First-principles data

AlPb2TaO6 (Pmm2)
functional: DFT-PBEsol
hole eff. mass (directional harmonic avg.): 0.458 m₀

InAl3S6 (Cm)
functional: DFT (LDA)
remark: doubtful
hole eff. mass (directional harmonic avg.): 1.049 m₀

rhombohedral bismuth iron oxide
functional: WC
hole eff. mass (directional harmonic avg.): 2.746 m₀
largest single-site spin moment (m_max): 3.563 μ_B
lab value: ordered moment 3.8 μB (for Fe, approximate)

CdSnO3 (cadmium metastannate) (C2/m), +1.2% uniaxial strain along [010]
functional: DFT-PBE
remark: doubtful
hole eff. mass (directional harmonic avg.): 2.734 m₀

β-disodium disulfide (P6_3/mmc), at 2 GPa
functional: DFT-r2SCAN
hole eff. mass (directional harmonic avg.): 0.984 m₀

cubic SrF2 (Fm-3m)
functional: r2SCAN+D3(BJ)
hole eff. mass (directional harmonic avg.): 2.390 m₀

Ta2O5 (Pmmn), +0.5% biaxial strain in the (100) plane
functional: DFT-PBE
hole eff. mass (directional harmonic avg.): 2.177 m₀

CoRh2O4 (cobalt rhodium oxide) (Fd-3m)
functional: DFT-r2SCAN
remark: doubtful
hole eff. mass (directional harmonic avg.): 1.636 m₀

GeSi4C5 (P3m1)
functional: DFT-PBE
hole eff. mass (directional harmonic avg.): 0.554 m₀

LiNbO3-type lithium metatantalate, +2.4% biaxial strain in the (0001) plane
functional: DFT-PBE
remark: doubtful
hole eff. mass (directional harmonic avg.): 2.344 m₀

CaPbZr2O6 (I-42m)
functional: DFT-r2SCAN
hole eff. mass (directional harmonic avg.): 1.289 m₀

GeSnO4 (P-6m2)
functional: LAK
remark: doubtful
hole eff. mass (directional harmonic avg.): 4.999 m₀

Pd3Nb2Te8 (Pbam)
functional: DFT-r2SCAN
remark: doubtful: the gap is so narrow that the bands may be inverted
hole eff. mass (directional harmonic avg.): 0.546 m₀

GeZn5O6 (P3m1)
functional: DFT (LDA)
hole eff. mass (directional harmonic avg.): 3.077 m₀

Cd2TeSe (P-4m2), -3.6% biaxial strain in the (110) plane
functional: DFT-r2SCAN
hole eff. mass (directional harmonic avg.): 0.208 m₀
strain energy: 11.51 meV per atom
average in-plane stress (σxx + σyy)/2 (tensile > 0): -1.649 GPa

Sr2CaTi3O9 (P4/mmm), at 4.5 GPa
functional: DFT (LDA)
remark: doubtful
hole eff. mass (directional harmonic avg.): 1.103 m₀